Computed values

InAs (F-43m) with Zn on 6.25% of the In sites (1.1×10²¹ cm⁻³), periodic array of neutral dopants, at the undoped r2SCAN+rVV10 lattice, no spin-orbit coupling
functional: LAK on r²SCAN geometries
remark: the same calculation in HSE06 missed its lab check
rise of the absorption edge (undoped host with as many holes in rigid bands): 0.534 eV
optical effective mass (undoped host with as many holes in rigid bands): 0.516 m_e
unscreened plasma energy (undoped host with as many holes in rigid bands): 1.72 eV

the reaction Al(N(CH3)2)3* → Al(N(CH3)2)2* + N(CH3)2* on Al/Rh-terminated RhAl(110)
functional: r²SCAN+rVV10//rev-vdW-DF2
remark: the same calculation in rev-vdW-DF2 missed its lab check
activation barrier from the adsorbed reactant: 0.61 eV
energy of the transition state relative to the gas-phase reactant: -2.29 eV

rutile TiO2 with 1 Ba for Ti and 2 Ta for Ti in 16 formula units, lowest arrangement found, stress-free, space group P1
functional: r²SCAN+rVV10
remark: not checked against measurements; the rutile cell is partly reconstructed; the rutile cell can't hold a distortion that may lower it
effective coordination number of Ta: 5.8
largest displacement of Ta from its ideal site: 0.16 Å
mean bond length of Ba: 2.438 Å
shortest bond of Ba: 2.372 Å
effective coordination number of Ba: 6.2
largest displacement of Ba from its ideal site: 0.31 Å

Ir [Fm-3m], interstitial P, under 1 bar of P2, if no compound forms
functional: PBEsol on rescaled r²SCAN geometries
remark: not checked against measurements; the small cell strains the interstitial, raising its energy
log10 of the solubility in P atoms per host atom (100 °C): -37.7
log10 of the solubility in P atoms per host atom (400 °C): -23.2
log10 of the solubility in P atoms per host atom (800 °C): -16.5

Sc at the symmetric [11̄00] tilt grain boundary with (112̄1) boundary plane in hcp Ru, one solute atom per 0.84 nm²
functional: r2SCAN
remark: only its sign was checked against measurements; the host has moments that may be an artifact
Rice-Wang change in the work of separation per solute atom (negative if embrittling) (solute left where the cleavage finds it): -1.08 eV
change in the work of separation per area (solute left where the cleavage finds it): -0.21 J/m²

(010) 180° domain wall in orthorhombic Pca21 Hf₀.₉₁₇La₀.₀₄₂Ta₀.₀₄₂O₂, with the tetragonal pattern kept and the polar layers in register, one random arrangement of 216 sites
functional: r²SCAN+rVV10
lattice constant a (of a single domain): 5.247 Å
lattice constant b (of a single domain): 5.047 Å
lattice constant c (of a single domain): 5.064 Å

polar orthorhombic (Pca21) ZrO₂ with Ti on 6.25% of the cation sites, (001) film at 0% biaxial strain, one quasi-random Zr30Ti2O64 cell, uniform polarization reversal with oxygen crossing the cation planes, through Pbcm
functional: LDA
remark: the same calculation in r2SCAN+rVV10 missed its lab check; real films switch at far lower fields
intrinsic coercive field from the path's steepest slope (forward): 14.2 MV/cm
intrinsic coercive field from the path's steepest slope (backward): 13.8 MV/cm

unsupported (010) nanosheet comprising 6 cationic layers of orthorhombic Pca21-ZrO₂, polar axis c, with 2 HF taken up on each face per 27 Å² cell
functional: LDA on r²SCAN+rVV10 geometries
remark: not checked against measurements; sensitive to the arrangement of H
magnitude of the difference between its faces' vacuum levels: 0.14 eV

first transition state in the aqueous cleavage of the Si-H bond of SiHF2-H by water, 3 further explicit waters, in pure water, associative path; at this point: Si-O forms and H transfer
functional: ωB97M-V/SMD//B3LYP-D4
Si-H Wiberg bond order (bond to the leaving group): 0.85
intrinsic atomic orbital charge on the central Si: 1.47 e
intrinsic atomic orbital charge on the leaving H: -0.24 e
Si-O Wiberg bond order (forming bond): 0.41

gas-phase DEA channel ScCl₃(C₂H₄) + e⁻ → ScCl₃⁻ + C₂H₄
functional: r²SCAN-D4//ωB97X-D3(BJ)
remark: not checked against measurements
thermochemical threshold energy at 0 K: -0.99 eV

aqueous [Cd(H3SiO4)(H2O)5]⁺, octahedral, singlet, ligand bound by 1 O, protonated at O ×3; ligand, in any protonation state: silicate
functional: B3LYP-D4/C-PCM with 12 explicit outer waters
mean bond length from Cd to the ligand's O: 2.216 Å
mean bond length from Cd to water: 2.384 Å
number of hydrogen bonds donated to the outer waters: 11
number of hydrogen bonds accepted from the outer waters: 6

amorphous Ga-Zn oxide (Ga:Zn = 1:5), O atom (of a hydroxyl; neighbours Zn at 1.93 Å (which has 4 O), Zn at 2.06 Å (4 O); H at 0.988 Å; 0.99 Å from the defect) at interstitial H (charge -1; as a hydroxyl; nearest metals Zn at 2.4 Å, Zn at 2.4 Å, Zn at 2.6 Å, Zn at 2.6 Å and Zn at 3.3 Å)
functional: HSE06 ΔSCF on r²SCAN geometries
remark: a learned potential made the glass; it may ionize in a larger cell; metals trap two of the electrons, and in HSE06 such forms are almost never as stable as charge +1; includes a lasting rearrangement of the glass; without the cell's charged background, about 0.2 eV higher per unit of positive charge
core-level O 1s binding-energy shift (relative to its element's mean in the defect-free film): 0.41 eV

aqueous-phase [Fe(C₅HF₆O₂)(H₂O)₄]2+, octahedral, sextet, ligand bound by 2 carbonyl O; ligand, in any protonation state: hexafluoroacetylacetonate
functional: B3LYP-D4/C-PCM with no outer waters
shortest bond length from Fe to the ligand's carbonyl O: 1.977 Å
longest bond length from Fe to the ligand's carbonyl O: 2.001 Å
shortest bond length from Fe to water: 2.048 Å
longest bond length from Fe to water: 2.060 Å

CH₃CH₂CH₃ on Ni-terminated δ-Ni₂Si(100), indexed with b < a < c
functional: rev-vdW-DF2
remark: this method missed its lab check
adsorption energy (negative if bound): -0.54 eV
formation energy (against CH4(g) and H2(g)): 0.79 eV

lithium–rhenium neutral-atom pair in isolation, lowest electronic state found, the interaction energy over the bare nuclei's repulsion
functional: scalar-relativistic r²SCAN
remark: not checked against measurements
screening function (0.125 Å apart): 0.362
screening function (0.15 Å apart): 0.310
screening function (0.2 Å apart): 0.228
screening function (0.25 Å apart): 0.173
screening function (0.3 Å apart): 0.136
screening function (0.35 Å apart): 0.108

third transition state in the aqueous cleavage of the Si-H bond of Si(GeH3)2F-H (a cluster model of SiGe) by HF2⁻, 3 further explicit waters, etchant at 1 mol/L, associative path; at this point: Si-H breaks and H transfer
functional: B3LYP-D4/C-PCM
Si-H distance (bond to the leaving group): 1.682 Å
magnitude of the imaginary frequency: 885 cm-1

AlBr₂Cl* -> AlBrCl* + Br* on γ-TiAl(110) with Al termination
functional: optB88-vdW//rev-vdW-DF2
remark: this method puts whole depositions too far uphill
reaction energy (each species adsorbed separately): 0.08 eV

clean (100) surface of TiN, C atom (bonded to H, C and N; one of 2 alike) of intact adsorbed 1,3-dimethylimidazol-2-ylidene, coverage 0.86 per nm²
functional: r²SCAN ΔSCF on r²SCAN+rVV10 geometries
remark: its lab check passed, but had no case like this; the hole is probably overscreened in this small cell; a charge-transfer final state, so the main line may lie higher
core-level C 1s binding energy (from the Fermi level, calibrated to one measured line): 286.65 eV

reaction TaH₂Cl(g) + e⁻ → TaH₂⁻(g) + Cl(g)
functional: B2GP-PLYP-D3(BJ)//ωB97X-D3(BJ)
remark: not checked against measurements; a ground state's spin is unsure; spin-contaminated
thermochemical threshold energy at 0 K: 4.49 eV

amorphous In-Ga oxide (In:Ga = 1:1), H atom (neighbours In at 1.85 Å (which has 4 O), In at 1.94 Å (4 O); nearest O at 2.70 and 2.71 Å) at an O vacancy holding one H (charge 0; as H on metal; the missing O was bonded to 3 In; nearest metals In at 1.9 Å, In at 2.1 Å, Ga at 3.2 Å, In at 3.3 Å and In at 3.5 Å)
functional: LAK on r²SCAN geometries
remark: not checked against measurements; a learned potential made the glass; it may ionize in a larger cell; this form is never the stable one in HSE06
isotropic ¹H hyperfine coupling: 6.2 MHz
principal ¹H hyperfine value (smallest in size): 5.2 MHz
principal ¹H hyperfine value (middle in size): 5.6 MHz
principal ¹H hyperfine value (largest in size): 7.7 MHz

gaseous Si(CH3)3(N(CH2)(CH3))
functional: ωB97M-V//ωB97X-D3(BJ)
ground-state spin multiplicity: 2

Rh (fcc) Σ=3 symmetric tilt GB, GB plane (111), rotation axis [11̄0]
functional: r2SCAN
shortest Rh-Rh distance: 2.68 Å

gas-phase reaction InBr2 → InBr + Br
functional: CCSD(T)//PBE0-D3(BJ)
remark: not checked against measurements
bond dissociation enthalpy at 298 K: 128.1 kJ/mol

amorphous In-Ga-Zn-O (In:Ga:Zn = 1:1:2), O atom (bonded to 2 In, 1 Ga and 1 Zn; 3.40 Å from the defect) at interstitial H (charge -1; as a hydroxyl; nearest metals Zn at 2.5 Å, In at 2.6 Å, Zn at 2.6 Å, Zn at 2.9 Å and Zn at 3.0 Å)
functional: r2SCAN
remark: not checked against measurements; a learned potential made the glass; it may ionize in a larger cell; metals trap two of the electrons, and in HSE06 such forms are almost never as stable as charge +1; includes a lasting rearrangement of the glass; without the cell's charged background, about 0.2 eV higher per unit of positive charge; with the core hole its sign may differ
initial-state O 1s binding-energy shift (relative to its element's mean in the defect-free film): -0.45 eV
initial-state O 1s binding-energy shift (relative to the same atom without the defect): 0.15 eV

amorphous In-Ga-Zn-O (In:Ga:Zn = 2:2:1), O atom (neighbours In at 2.08 Å (which has 5 O), In at 2.08 Å (6 O), In at 2.11 Å (5 O); 2.6 Å from the defect) at interstitial H (charge -1; as H on metal; nearest metals In at 1.9 Å, In at 2.0 Å, Ga at 2.6 Å, Ga at 3.1 Å and In at 3.1 Å)
functional: LAK ΔSCF on r²SCAN geometries
remark: not checked against measurements; a learned potential made the glass; usually not the lowest form at this charge; without the cell's charged background, about 0.2 eV higher per unit of positive charge
core-level O 1s binding-energy shift (relative to its element's mean in the defect-free film): -0.60 eV

the first transition state in the aqueous cleavage of the Si-H bond of Si-H on the dimer of a nine-atom cage cut from Si(100) and capped with H (a cluster model of silicon) by water, 3 further explicit waters, in pure water, associative path; at this point: Si-O forms and 2 H transfers
functional: ωB97M-V/SMD//B3LYP-D4
Si-H Wiberg bond order (bond to the leaving group): 0.89
intrinsic atomic orbital charge on the central Si: 0.38 e
intrinsic atomic orbital charge on the leaving H: -0.14 e
Si-O Wiberg bond order (forming bond): 0.34

aqueous Sn(OH)₃-OSn(OH)₃ + Cl⁻ reaction (Sn–O cleavage, SnO₂ cluster model), 3 further explicit waters, etchant at 1 mol/L, a path on which the metal first binds the new group
functional: LC-ωPBE-D3(BJ)/SMD//B3LYP-D4
remark: this method missed its lab check; the change with temperature is unreliable; the metal has fewer neighbors than in many solids, so may react far more easily than its film; the metal may hold too few waters; ωB97M-V's barriers on metals are below measured ones; forms with a further bridge, which can be much lower, were left out
log10 of the Eyring rate per bond in s⁻¹ (80 °C, 1 mol/L of etchant): 5.9

gas-phase dissociation Nb(OEt)⁺ → Nb + OEt⁺ (rearranged)
functional: ωB97M-V//ωB97X-D3(BJ)
remark: not checked against measurements
dissociation energy at 0 K: 4.42 eV

the gas-phase dissociative ionization e⁻ + VO2(OH) → VO(OH) + O⁺ + 2 e⁻
functional: PBE0-D3(BJ)//ωB97X-D3(BJ)
remark: not checked against measurements
thermochemical threshold energy at 0 K: 19.18 eV

surface-bound PtF₃ on PtSi (011) in the b < a < c axis setting, Si-terminated
functional: rev-vdW-DF2
remark: this method missed its lab check; some starts fell apart, so it may be short-lived
adsorption energy (negative if bound): -5.25 eV
formation energy (against Pt(s), HF(g) and H2(g)): 0.50 eV

H/Si₀.₅Ge₀.₅(100)-(2×1) at a coverage of one H on each dimer atom, etch step (*Si)2Ge(OH)2 + H2O(g) → (*Si)Ge(OH)3 + *SiH (H2O breaking the Ge-Si back bond; once the site has reacted with 1 H2O), at the Ge that starts bonded to O at 1.79, O at 1.80, Si at 2.40 and Si at 2.41 Å, whose 2.41 Å bond breaks, 1.22 nm² cell
functional: HSE06-D3(BJ)//r²SCAN+rVV10
remark: not checked against measurements; one random arrangement of the alloy
adsorption energy before reaction (negative if bound): -0.48 eV
reaction energy (from the separated reactants to the product): 0.10 eV

InGaZnO₄ with an amorphous structure, O atom (bonded to 2 In and 1 Ga; 3.69 Å from the defect) at an O vacancy holding one H (charge -1; as H on metal; the missing O was bonded to 2 In, 1 Ga and 1 Zn; nearest metals In at 1.6 Å, In at 2.0 Å, Zn at 2.2 Å, Ga at 3.3 Å and Ga at 3.4 Å)
functional: HSE06 on r²SCAN geometries
remark: such values missed their lab check; a learned potential made the glass; metals trap two of the electrons, and in HSE06 such forms are almost never as stable as charge +1; the sign means little, as η is near 1
quadrupole coupling C_Q of ¹⁷O: -3.87 MHz